Calculated properties

## PtCu$_3$Zn$_4$ (No. 139)
DFT (r2SCAN) results
K$_0$: 147 GPa

## BiIr₂SbS₂ (P2₁)
r²SCAN+rVV10 results
K$_0$: 149 GPa

## NaInP2 (P21)
r²SCAN+rVV10 results
K$_0$: 31 GPa

## NaHS (No. 160)
DFT (r2SCAN) results
K$_0$: 23 GPa

## CoNiAl2 (P4/mmm)
DFT (r2SCAN) results
K$_0$: 178 GPa

## GdCu (No. 221)
DFT (r2SCAN) results
K$_0$: 71 GPa

## Ca$_2$AgBi (No. 11)
r²SCAN+rVV10 results
K$_0$: 42 GPa

## Ni$_3$Be$_8$B (No. 160)
DFT (r2SCAN) results
K$_0$: 176 GPa

## NiP$_2$ (No. 58)
DFT (r2SCAN) results
K$_0$: 153 GPa

## HoHg$_2$ (No. 191)
DFT-PBE results
K$_0$: 66 GPa

## WNi$_2$Ir$_2$ (No. 12)
DFT (r2SCAN) results
K$_0$: 309 GPa

## VPtSi (No. 62)
DFT (r2SCAN) results
K$_0$: 183 GPa

## CaCo$_3$B$_2$ (No. 191)
DFT (r2SCAN) results
K$_0$: 200 GPa

## cubic Laves phase LaPt$_2$
DFT-PBE results
K$_0$: 144 GPa

## RbAuSi$_4$As$_4$ (No. 10)
r²SCAN+rVV10 results
K$_0$: 34 GPa

## Y$_2$NiZnSi$_2$ (No. 25)
DFT (r2SCAN) results
K$_0$: 101 GPa

## KRh$_2$Sb$_2$ (No. 139), non-spin-polarized
DFT (r2SCAN) results
K$_0$: 40 GPa

## LaTiNbO6 (Cm)
DFT (r2SCAN) results
K$_0$: 130 GPa

## Cs$_2$LiSbBr$_6$ (No. 225)
r²SCAN+rVV10 results
K$_0$: 22 GPa

## Pd$_4$BiSb$_{12}$ (No. 1)
DFT (r2SCAN) results
K$_0$: 66 GPa

## CaBe4CN2 (P4/mmm)
r²SCAN+rVV10 results
K$_0$: 169 GPa

## CsNaZrO₃ (Cmcm)
r²SCAN+rVV10 results
K$_0$: 61 GPa

## V$_5$B$_4$S$_4$ (No. 10)
DFT-PBE results
K$_0$: 146 GPa

## LaZrSb (No. 129)
r²SCAN+rVV10 results
K$_0$: 76 GPa